Al2O3 (amorphous, 7.2 surface OH per nm²), O atom (bonded to C, and to Al of the surface) of intact adsorbed HCOOH, coverage 0.90 × 10¹⁴ cm⁻²
functional: r2SCAN ΔSCF on r2SCAN+rVV10 geometries
remark: one small patch, and a learned potential made the glass; the surface is metastable, as it has a lower form; at best metastable, as a reacted form is lower
core-level O 1s binding energy (from the vacuum level of the adsorbate-free surface, calibrated to one measured line): 538.88 eV
core-level O 1s binding-energy shift (relative to the substrate's own line): 2.84 eV
initial-state part of the O 1s shift (relative to the substrate's own line): 2.05 eV
final-state (screening) part of the O 1s shift (relative to the substrate's own line): 0.79 eV

CF3COOH adsorbed on the clean, buckled-dimer Si(100)-p(2×2) surface, coverage 0.85 per nm², reacted: split into C2O2F3 (on Si) and H (on Si), 1 O-H bond opened
functional: RPBE-D3//r2SCAN+rVV10
remark: the same calculation in r2SCAN+rVV10 missed its lab check; other products may be lower
reactive adsorption energy from the gas (negative if exothermic): -1.96 eV

the gas-phase ion-pair formation e⁻ + GeF(OH)2 → Ge(OH)2⁺ + F⁻ + e⁻
functional: PBE0-D3(BJ)//ωB97X-D3(BJ)
remark: not checked against measurements
thermochemical threshold energy at 0 K: 9.47 eV

clean (101)-oriented anatase-type TiO2 surface, O atom (bonded to H and C, and to Ti of the surface) of intact adsorbed MeOH, coverage 0.86 × 10¹⁴ cm⁻²
functional: r2SCAN+rVV10
bond length O-H: 0.97 Å
bond length O-C: 1.44 Å
bond length O-Ti (to the surface): 2.20 Å
height above the adsorbate-free surface's top heavy atom: 1.2 Å

gaseous Me2SO2, name: dimethyl sulfone
functional: r2SCAN-D4//ωB97X-D3(BJ)
remark: this method's mean absolute error is over its lab check's limit
vertical ionization energy: 10.46 eV

monoclinic (P21/c) Hf0.5Zr0.5O2 with Sc on 6.25% of the cation sites and compensating vacancies on 1.56% of the O sites, clamped to the polar phase's (001) plane at +3% biaxial strain, in its own lowest orientation, one quasi-random Hf15Zr15Sc2O63 cell
functional: DFT (r2SCAN)
remark: not checked against measurements
energy relative to the polar Pca21 film: -117.0 meV per formula unit

the third transition state in the aqueous cleavage of the Si-N bond of Si(NHSiH3)2F-NHSiH3 (a cluster model of silicon nitride) by water, 3 further explicit waters, in pure water, associative path; at this point: Si-N breaks
functional: ωB97M-V/SMD//B3LYP-D4
Si-N Wiberg bond order (bond to the leaving group): 0.19
intrinsic atomic orbital charge on the central Si: 1.83 e
intrinsic atomic orbital charge on the leaving N: -0.98 e

gas-phase dissociative ionization e⁻ + GeHMe2Cl → GeMe2Cl + H⁺ + 2 e⁻
functional: CCSD(T)//ωB97X-D3(BJ)
remark: not checked against measurements
thermochemical threshold energy at 0 K: 17.19 eV

ruthenium (Fm-3m, #225), tensile axis ∥ [111], all other σ_ij = 0
functional: DFT (r2SCAN)
transverse strain (perpendicular to the load and to [1-10], at 1% tensile strain): -0.2 %
transverse strain (perpendicular to the load and to [1-10], at 2.5% tensile strain): -0.4 %

HBr adsorbed on hydroxylated bixbyite Y2O3(111), with 3.1 bridging OH per nm², coverage 0.52 per nm², reacted: split into Br (on Y) and H (on O), 1 Br-H bond opened
functional: RPBE-D3//r2SCAN+rVV10
remark: not checked against measurements; other products may be lower
reactive adsorption energy from the gas (negative if exothermic): -2.67 eV

free-standing cubic (P-43m) HfO2(111) slab with 5 cation layers, at +3% biaxial strain, bare, held to its symmetry
functional: one-shot HSE06 on r2SCAN+rVV10 orbitals and geometries
remark: this method missed its lab check; keeps its phase only while its symmetry is held; the k-mesh can miss a band edge
ionisation energy (from the bulk band edge, polarization's positive face): 8.15 eV
ionisation energy (from the bulk band edge, polarization's negative face): 8.11 eV

IrH(PF3)4(ads) on P-precovered Ir(111) with an P areal density of 5.0 × 10^14 cm⁻², supercell area of 1.61 nm²
functional: r2SCAN+rVV10//rev-vdW-DF2
remark: the same calculation in rev-vdW-DF2 missed its lab check on clean surfaces; an adsorbed state may be short-lived
change in adsorption energy from the clean surface (positive if weaker): 0.18 eV